Simulation summary

PBE0-D3(BJ)/SMD//B3LYP-D4 with no outer waters predicts that the displacement of H₂O from [In(NH₂OH)₂(H₂O)₄]³⁺ by NH₂OH to form [In(NH₂OH)₃(H₂O)₃]³⁺ in aqueous solution (ligand, in any protonation state: hydroxylamine) (remark: the same calculation in ωB97M-V/SMD missed its lab check; the method's mean absolute error on like measurements is 8.8 log units) has a log10 of the binding constant at 25 °C of 3.8.
HSE06 + one-dimensional multiphonon theory gives an In vacancy (V_In) in monoclinic indium gallium zinc oxide [P2/m, monoclinic] (ordered-cation cell, In site, coordination number 6 (O), d_avg = 2.19 Å, M = 1 μB (q = -2), M = 0 μB (q = -3)) (remark: the carrier changes its orbital on the way; such values missed their lab check badly, and real capture can be far faster) a direct multiphonon capture cross-section at 300 K (electron capture at charge -2) of 2.8e-19 cm², a direct multiphonon capture cross-section at 150 K (electron capture at charge -2) of 3.2e-20 cm², a direct multiphonon capture cross-section at 450 K (electron capture at charge -2) of 7.2e-19 cm², a direct multiphonon capture coefficient at 300 K (electron capture at charge -2) of 6.5e-12 cm³/s and an activation energy of the capture cross-section near 300 K (electron capture at charge -2) of 0.07 eV.
binary-encounter-Bethe (BEB) theory on Hartree-Fock orbitals with an ωB97M-V threshold predicts that gaseous SbCl2 (name: antimony dichloride) (remark: not checked against measurements) has a total electron-impact ionization cross section at 70 eV of 10.5 Å², a total electron-impact ionization cross section at 100 eV of 9.90 Å², a total electron-impact ionization cross section at 200 eV of 7.43 Å², a total electron-impact ionization cross section at 500 eV of 4.16 Å² and a total electron-impact ionization cross section at 1000 eV of 2.47 Å².
ωB97M-V/SMD//B3LYP-D4 with no outer waters and a literature proton hydration energy predicts that the aqueous equilibrium [TaO(OH)4(H2O)]⁻ ⇌ [TaO(OH)5]²⁻ + H⁺ (remark: this method missed its lab check; the method's mean absolute error on like measurements is 4.1 log units) has a pKa at 25 °C of 13.2 and a standard Gibbs energy of reaction at 25 °C of 75.3 kJ/mol.